DFT results

At the HSE06-D3(BJ)//r2SCAN+rVV10 with a ωB97M-V cluster correction level, the reaction O-H* + InMe3 → O-InMe2* + CH4 (first ligand exchange) on Si(111), with one OH on each top Si atom (1.15 nm² cell) (remark: not checked against measurements) shows a ΔE_ads of the pre-reaction complex (negative when bound) of -0.85 eV, an E(separated products) − E(separated reactants) of -1.59 eV, a reaction energy ΔE_r before product desorption, referenced to the separated reactants of -1.76 eV and a desorption energy E_des of the gaseous product of 0.18 eV.
At the rev-vdW-DF2//r2SCAN+rVV10 level, the etch step (*O)SiF3 + Cl2(g) → *OCl + SiClF3(g) (Cl2 breaking the last Si-O back bond; once the site has reacted with 1 HF) on α-quartz SiO2(0001) surface with a coverage of 9.7 F per nm² (1.44 nm² cell) (remark: not checked against measurements) shows a ΔE_ads before reaction (negative if bound) of -0.18 eV, an E_rxn, isolated reactants to isolated products of 1.33 eV, a ΔE from separated reactants to adsorbed products, prior to desorption of 1.21 eV and a desorption energy (E_des) of the gas-phase product of 0.13 eV.